At the r2SCAN meta-GGA level, ordered Zr2CTe0.5Se0.5 [P-6m2, No. 187] shows an elastic constant C33 of 289.1 GPa, an elastic constant C44 of 118.1 GPa, a Poisson's ratio (Hill average) of 0.219, a longitudinal speed of sound in a polycrystal of 6.362 km/s, a transverse speed of sound in a polycrystal of 3.816 km/s and an elastic Debye temperature of 485.4 K.

According to DFT (PBEsol), LiYbAu2P2 [P-3m1, No. 164] (lattice fixed to that of LiYbCu2P2) has an elastic constant C33 of 198.8 GPa, an elastic constant C44 of 43.30 GPa, a Poisson's ratio (Hill average) of 0.405, a longitudinal speed of sound in a polycrystal of 4.294 km/s, a transverse speed of sound in a polycrystal of 1.714 km/s and an elastic Debye temperature of 238.4 K.

According to rev-vdW-DF2, As2S2Se [R3m, No. 160] has an elastic constant C33 of 42.88 GPa, an elastic constant C44 of 21.25 GPa and a Poisson's ratio (Hill average) of 0.231.

According to r2SCAN meta-GGA, lanthanum hexaboride [Pm-3m, No. 221] has an elastic constant C33 of 491.8 GPa, an elastic constant C44 of 100.0 GPa, a Poisson's ratio (Hill average) of 0.190, a longitudinal speed of sound in a polycrystal of 8.824 km/s, a transverse speed of sound in a polycrystal of 5.461 km/s and an elastic Debye temperature of 825.9 K. Experiment gives LaB6 (Pm-3m) a C44 of 90.1 GPa (single crystal, 300 K, sound velocity), a Poisson's ratio of 0.2 and a Debye temperature of 491 K (single crystal, overall value for both sublattices, single-crystal X-ray diffraction).

At the HSE06 hybrid DFT level, Ru2CoAl4 [R-3m, No. 166] shows an elastic constant C33 of 296.6 GPa, an elastic constant C44 of 64.98 GPa, a Poisson's ratio (Hill average) of 0.306, a longitudinal speed of sound in a polycrystal of 6.607 km/s, a transverse speed of sound in a polycrystal of 3.496 km/s and an elastic Debye temperature of 483.1 K.

At the DFT (PBEsol) level, LaRu12B6 [R-3m, No. 166] shows an elastic constant C33 of 407.4 GPa, an elastic constant C44 of 115.8 GPa, a Poisson's ratio (Hill average) of 0.317, a longitudinal speed of sound in a polycrystal of 6.439 km/s, a transverse speed of sound in a polycrystal of 3.335 km/s and an elastic Debye temperature of 481.5 K.

At the DFT (PBEsol) level, bismuth oxyfluoride [R-3m, No. 166] shows an elastic constant C33 of 99.80 GPa, an elastic constant C44 of 33.91 GPa, a Poisson's ratio (Hill average) of 0.305, a longitudinal speed of sound in a polycrystal of 3.845 km/s, a transverse speed of sound in a polycrystal of 2.036 km/s and an elastic Debye temperature of 272.8 K.

At the HSE06 hybrid DFT level, HfMn2As2 [I4/mmm, No. 139] shows an elastic constant C33 of 322.4 GPa, an elastic constant C44 of 71.54 GPa, a Poisson's ratio (Hill average) of 0.325, a longitudinal speed of sound in a polycrystal of 5.419 km/s, a transverse speed of sound in a polycrystal of 2.761 km/s and an elastic Debye temperature of 377.6 K.

At the DFT-LDA level, Sn2HgS3 [I4/mmm, No. 139] shows an elastic constant C33 of 111.4 GPa, an elastic constant C44 of 11.18 GPa, a Poisson's ratio (Hill average) of 0.353, a longitudinal speed of sound in a polycrystal of 3.845 km/s, a transverse speed of sound in a polycrystal of 1.832 km/s and an elastic Debye temperature of 219.2 K.

At the HSE06 hybrid DFT level, KB2SbO6 [R-3, No. 148] shows an elastic constant C33 of 57.03 GPa, an elastic constant C44 of 19.54 GPa, a Poisson's ratio (Hill average) of 0.245, a longitudinal speed of sound in a polycrystal of 5.601 km/s, a transverse speed of sound in a polycrystal of 3.256 km/s and an elastic Debye temperature of 460.8 K.

At the r2SCAN meta-GGA level, MgLu2S3 [P-3m1] shows an elastic constant C33 of 152.6 GPa, an elastic constant C44 of 67.64 GPa, a Poisson's ratio (Hill average) of 0.271, a longitudinal speed of sound in a polycrystal of 4.845 km/s, a transverse speed of sound in a polycrystal of 2.715 km/s and an elastic Debye temperature of 337.8 K.

At the DFT (PBEsol) level, V2CTe [P63/mmc] shows an elastic constant C33 of 267.9 GPa, an elastic constant C44 of 50.44 GPa, a Poisson's ratio (Hill average) of 0.315, a longitudinal speed of sound in a polycrystal of 5.831 km/s, a transverse speed of sound in a polycrystal of 3.029 km/s and an elastic Debye temperature of 424.9 K.

At the r2SCAN meta-GGA level, AgTl5 [I4/mcm, No. 140] shows an elastic constant C33 of 49.03 GPa, an elastic constant C44 of 4.03 GPa, a Poisson's ratio (Hill average) of 0.435, a longitudinal speed of sound in a polycrystal of 1.887 km/s, a transverse speed of sound in a polycrystal of 0.641 km/s and an elastic Debye temperature of 70.81 K.

According to DFT (PBEsol), Zr3TiC2Pb2 [P3m1] has an elastic constant C33 of 220.2 GPa, an elastic constant C44 of 77.60 GPa, a Poisson's ratio (Hill average) of 0.246, a longitudinal speed of sound in a polycrystal of 5.036 km/s, a transverse speed of sound in a polycrystal of 2.923 km/s and an elastic Debye temperature of 372.4 K.

At the HSE06 hybrid DFT level, La4Al2O [I4/mmm, No. 139] shows an elastic constant C33 of 72.43 GPa, an elastic constant C44 of 16.88 GPa, a Poisson's ratio (Hill average) of 0.296, a longitudinal speed of sound in a polycrystal of 4.199 km/s, a transverse speed of sound in a polycrystal of 2.260 km/s and an elastic Debye temperature of 244.9 K.

At the HSE06 hybrid DFT level, HfRuIn5 [P4/mmm, No. 123] shows an elastic constant C33 of 144.1 GPa, an elastic constant C44 of 39.70 GPa, a Poisson's ratio (Hill average) of 0.327, a longitudinal speed of sound in a polycrystal of 3.954 km/s, a transverse speed of sound in a polycrystal of 2.007 km/s and an elastic Debye temperature of 240.9 K.